First-principles data

HSE06 predicts that Ta4W3Al in Pmmm has a density of electronic states g(E) within roughly 0.2 eV on either side of the Fermi level of 0.437 states/eV per atom.